At the PBE0-D3(BJ)//ωB97X-D3(BJ) level, the abstraction reaction SiH2I2 + H → SiHI2 + H2 in the gas phase shows a Δ_rH(298 K) of -70.9 kJ/mol.

According to r2SCAN-D4//ωB97X-D3(BJ), the gas-phase protolysis Hf(N(CH3)2)4 + HCl → Hf(N(CH3)2)3Cl + HN(CH3)2 (remark: the same calculation in ωB97M-V missed its lab check on transition metals' reaction enthalpies) has a Δ_rH(298 K) of -119.6 kJ/mol.

According to PBE0-D3(BJ)//ωB97X-D3(BJ), the gas-phase reaction Ru(C2H5)Cp(CO) + HOSiH2OSiH2OH → RuH(OSiH2OSiH2OH)(C2H5)Cp(CO) (second reactant: a molecular model of a pair of neighbouring silanols; surface modeled: silica) (remark: not checked against measurements; a species has a lower, rearranged form) has a Δ_rH(298 K) of 24.8 kJ/mol.

At the CCSD(T)//ωB97X-D3(BJ) level, the gas-phase abstraction NbCl5 + CH3 → NbCl4 + CH3Cl (remark: the same calculation in ωB97M-V missed its lab check on transition metals' reaction enthalpies) shows a Δ_rH(298 K) of -66.6 kJ/mol.